Calculated properties

orthorhombic FeUSe3 (space group No. 63); DFT-r2SCAN; ΔE_f: -1.07 eV per atom
orthorhombic ZnSbF7 (space group No. 74); DFT-r2SCAN; E_g (r2SCAN, no SOC): 4.05 eV
orthorhombic RbAg2Pb2F7 (space group No. 71); DFT-HSE06; calculated smallest direct gap: 4.28 eV; calculated band-gap energy (incl. SOC): 2.71 eV; calculated direct gap E_g,dir with spin-orbit coupling included: 4.19 eV
ThPa2O6 (space group P-3m1); DFT-r2SCAN; ΔE_f: -3.94 eV per atom
rhombohedral Ag6(PF6)F6 (space group No. 148); DFT-HSE06; calculated VBM–CBM gap: 0.00 eV
monoclinic Na3CeU2Se6 (space group No. 12); r2SCAN+rVV10; Ce 5d orbital occupancy per atom: 1.8; Ce 4f orbital occupancy per atom: 1.3; DOS-weighted average of E − E_VBM over occupied Ce 4f states: -0.44 eV; U 6d orbital occupancy per atom: 2.0; U 5f orbital occupancy per atom: 3.1; DOS-weighted average of E − E_VBM over occupied U 5f states: -0.42 eV
Cu2ScF8 (space group C2/m); DFT-r2SCAN (remark: metallic, and in good metals electrons carry most of the heat); Pugh ratio (K/G): 2.31; longitudinal sound velocity: 5.52 km s⁻¹; sound velocity v_T (shear mode): 2.89 km s⁻¹; average speed of sound: 3.23 km s⁻¹; Debye temperature (Θ_D): 423 K; theoretical minimum κ_L: 1.2 W/(m·K)
rhombohedral Rb2HgNpCl6 (space group No. 148); r2SCAN+rVV10; effective DOS N_v (T = 300 K): 3.3e+19 cm^-3; separation of the two highest valence bands in the VBM spin channel: 0.50 eV; E_VBM − E_VBM(opposite spin): 0.13 eV